At the r²SCAN level, Bi_Te in AgHg2InTe4 [I-42m] (1-in-16 replacement) shows a unit-cell edge length a of 6.552 Å, a unit-cell parameter c of 13.02 Å, a mean dopant-site bond length (CN = 4) of 2.853 Å and a per-atom volume change ΔV/V_0 of 0.161 %.